Simulation summary

Task: estimate the harmonic transition-state theory on optB88-vdW//rev-vdW-DF2 result for the Mo((CH₃)₃CN)2(N(CH₃)₂)2* → Mo(CH₃C(CH₂)(CH₃)N)((CH₃)₃CN)(N(CH₃)₂)2* + H* step on Mo(321) with a preadsorbed NH layer of 9.0 nm⁻² (1.67 nm² cell) (remark: the same calculation in rev-vdW-DF2 missed its lab check on clean surfaces' barriers; the barrier may be far too high, as the path may not begin at the reactant's lowest pose; the search may have missed a lower arrangement of the layer; any barrier to entering the layer is left out; may be too fast, as any rise to the separated fragments isn't counted).
Answer: log₁₀ of the reaction probability per gas-surface collision at 300 °C, without blocking by the layer -5.7

Task: estimate the harmonic transition-state theory on RPBE//rev-vdW-DF2 result for the elementary step HCOOH* → COOH* + H* on the Ru(0001) surface precovered by 3.1 Me-amd nm⁻² (1.59 nm² cell, Me-amd: N,N'-dimethylacetamidinate) (remark: any barrier to entering the layer is left out).
Answer: log₁₀ of the reaction probability per gas-surface collision at 300 °C, without blocking by the layer -16.1

Q: What does harmonic transition-state theory on RPBE//rev-vdW-DF2 give for the reaction AlH2(Cp)* → AlH(Cp)* + H* on Al-terminated NiAl(100)?
A: The common logarithm of the reaction probability per molecule striking the surface from the gas at 300 °C is 0.0.

Q: What does harmonic transition-state theory on RPBE//rev-vdW-DF2 give for surface Ni(PF₃)₄ splitting into Ni(PF₃)₃ and PF₃, all adsorbed, on Ni/Si-terminated NiSi(111) precovered with 5.2 Cl per nm² (1.54 nm² cell) (remark: the barrier may be too high, as the path starts above the reactants' lowest state; the layer rearranges into a higher form than its reference, and a lower one may exist; the search may have missed a lower arrangement of the layer; may be too fast, as any rise to the separated fragments isn't counted)?
A: The log₁₀ of the reaction probability per gas-surface collision at 300 °C, without blocking by the layer is -20.6.

Q: What does harmonic transition-state theory on rev-vdW-DF2 give for the reaction HCOOH* → COOH* + H* on Ir(211) precovered with 1.6 hfac per nm² (1.82 nm² cell, hfac: hexafluoroacetylacetonate) (remark: this method missed its lab check on clean surfaces' barriers; the barrier may be too high, as the path starts above the reactants' lowest state; the path may rise further; any barrier to entering the layer is left out; only an estimate, as no saddle converged)?
A: The log₁₀ of the reaction probability per gas-surface collision at 300 °C, without blocking by the layer is 0.0.

Task: estimate the harmonic transition-state theory on rev-vdW-DF2 result for the reaction HCHO* → HCO* + H* on Rh(111) precovered with 1.3 hfac per nm² (1.57 nm² cell, hfac: hexafluoroacetylacetonate) (remark: this method missed its lab check on clean surfaces' barriers; any barrier to entering the layer is left out).
Answer: log₁₀ of the reaction probability per gas-surface collision at 300 °C, without blocking by the layer 0.0

Q: What does harmonic transition-state theory on RPBE//rev-vdW-DF2 give for the reaction WCl5* → WCl4* + Cl* on Si-terminated tetragonal WSi2(112) precovered with 18.5 W per nm² (1.24 nm² cell) (remark: the layer is metastable; the saddle is mainly another motion than the bond's breaking; may be too fast, as any rise to the separated fragments isn't counted; further bonds break past the saddle)?
A: The common logarithm of the reaction probability per molecule striking the surface from the gas at 300 °C is 0.0.

Task: estimate the harmonic transition-state theory on RPBE//rev-vdW-DF2 result for the reaction Co(tmeda)Cl2* → Co(CH3N(CH3)CH2CHN(CH3)CH3)Cl2* + H* on Si-terminated CoSi2(111) precovered with 6.1 Co per nm² (1.49 nm² cell, tmeda: tetramethylethylenediamine) (remark: the barrier may be too high, as the path starts above the reactants' lowest state; may be too fast, as any rise to the separated fragments isn't counted).
Answer: common logarithm of the reaction probability per molecule striking the surface from the gas at 300 °C -17.8

Task: estimate the harmonic transition-state theory on rev-vdW-DF2 result for the surface reaction SiH₂I₂* → SiH₂I* + I* on CoSi (100), Co/Si-terminated, carrying 5.1 I per nm² beforehand (1.17 nm² cell) (remark: this method missed its lab check on clean surfaces' barriers; the layer rearranges into a higher form than its reference, and a lower one may exist; the search may have missed a lower arrangement of the layer; any barrier to entering the layer is left out; only an estimate, as no saddle converged).
Answer: log₁₀ of the reaction probability per gas-surface collision at 300 °C, without blocking by the layer -12.7

Task: estimate the harmonic transition-state theory on r2SCAN+rVV10//rev-vdW-DF2 result for the reaction Si2H6* → SiH3SiH2* + H* on Si-terminated TaSi2(10-12) precovered with 15.7 F per nm² (1.53 nm² cell) (remark: the same calculation in rev-vdW-DF2 missed its lab check on clean surfaces' barriers; the layer has a lower arrangement that the search missed; the surface itself rearranges; counts from the reactant's rearranged layer; the search may have missed a lower arrangement of the layer; may include a further rebuilding of the surface).
Answer: log₁₀ of the reaction probability per gas-surface collision at 300 °C, without blocking by the layer -6.3

Task: estimate the harmonic transition-state theory on RPBE//rev-vdW-DF2 result for the reaction Ru(acac)2(CO)2* → Ru(acac)2(CO)* + CO* on Al-terminated RuAl(100) precovered with 2.5 CH3 per nm² (1.61 nm² cell, acac: acetylacetonate) (remark: any barrier to entering the layer is left out; may be too fast, as any rise to the separated fragments isn't counted).
Answer: log₁₀ of the reaction probability per gas-surface collision at 300 °C, without blocking by the layer -2.3

Task: estimate the harmonic transition-state theory on rev-vdW-DF2 result for the reaction AlH3(N(CH3)3)* → AlH3* + N(CH3)3* on Al-terminated Al3Ta(110) precovered with 17.9 Ta per nm² (1.4 nm² cell) (remark: this method missed its lab check on clean surfaces' barriers; may be too fast, as any rise to the separated fragments isn't counted; further bonds break past the saddle).
Answer: common logarithm of the reaction probability per molecule striking the surface from the gas at 300 °C 0.0